Calculated properties

According to DFT (PBE), Al$_4$As$_4$GaSb (R3m) has a bulk elastic modulus of 61 GPa.
At the MACE-MPA-0 (machine-learned potential) level, Cu4Mn2SnPtS8 (Amm2) shows a bulk elastic modulus of 69 GPa.